r2SCAN predicts that SrZn2Sn2 (No. 129) has an average volume per atom of 24 Å³/atom. r²SCAN+rVV10 gives Tl2Bi2SnS6 (No. 162) an average volume per atom of 27 Å³/atom.